| crystal | space group | system | functional | remark | defect formation energy at mid-gap [eV] |
|---|---|---|---|---|---|
| Y3Au3Sb4 | #220 | zirconium atom occupying an yttrium lattice site, at the allowed chemical potentials that minimize its formation energy | r²SCAN with HSE06 band edges | further charges may be stable | 0.60 |